orthorhombic Nb₂WHfO₈ (Cmmm) | PBEsol (remark: without LO-TO splitting) | highest optical phonon frequency at Γ 673 cm⁻¹
orthorhombic TlNbF₈ (Amm2) | SevenNet-0 (machine-learned potential) (remark: without LO-TO splitting) | highest optical phonon frequency at Γ 697 cm⁻¹
monoclinic LaAlTa₂O₈ (P2) | MACE-MPA-0 (machine-learned potential) (remark: without LO-TO splitting) | highest optical phonon frequency at Γ 810 cm⁻¹
orthorhombic H₅AsCl₂ (Imm2) | rev-vdW-DF2 (remark: without LO-TO splitting) | highest optical phonon frequency at Γ 2098 cm⁻¹
rhombohedral InGa₆Sb₇ (R3m) | PET-OMat-S (machine-learned potential) (remark: without LO-TO splitting) | highest optical phonon frequency at Γ 212 cm⁻¹
triclinic C₈H₁₂O₄ (P-1) | HSE06+D3(BJ) (remark: without LO-TO splitting) | highest optical phonon frequency at Γ 3698 cm⁻¹
tetragonal Hf₅Mn₄Cu (P4/mmm) | PBEsol (remark: without LO-TO splitting) | highest optical phonon frequency at Γ 221 cm⁻¹
orthorhombic Hf₂TaSi₂Ge (Cmmm) | PET-MAD-S 1.6 (machine-learned potential) (remark: without LO-TO splitting) | highest optical phonon frequency at Γ 351 cm⁻¹